Computed values

Q: What does r2SCAN+D3(BJ) give for Ge substituting for Al in Fr2TlAlF6 (Fm-3m) (1 in 4)?
A: The calculated widest gap near the Fermi level is 3.751 eV and the calculated gap between filled and empty levels is 0.000 eV.